Computed values

compound; symmetry; case; method; remark; result
Sr2Ag2NiO2Se2; I4/mmm; (100) surface, 5.9 Å film; DFT (PBEsol); -; electron work function 3.86 eV
Ca2YAu2AgIn3 (010); Amm2, No. 38; 6.8 Å film; r2SCAN+SOC; doubtful: it includes the strain energy of another functional's geometry; surface energy σ 1.01 J/m2